{"compound": "C6H4ClNO", "space_group": "#4", "system": "at 1 GPa", "method": "r²SCAN+D4", "remark": "doubtful", "hole mass (harmonic mean over directions) [m_e]": 5.607}
{"compound": "C8H19AlCl2N2", "space_group": "P21", "method": "rev-vdW-DF2", "remark": "doubtful", "hole mass (harmonic mean over directions) [m_e]": 6.274}